Calculated properties

the reaction CHC* → CH* + C* on Ru(0001) precovered with 5.9 I per nm², 1.02 nm² cell | r2SCAN+rVV10//rev-vdW-DF2 (remark: not checked against measurements) | reaction energy (each species adsorbed separately) -0.42 eV
the reaction MoCp(NO)* → Mo(Cp)* + NO* on Mo(110) | RPBE//rev-vdW-DF2 (remark: this method puts whole depositions too far uphill) | reaction energy (each species adsorbed separately) 0.58 eV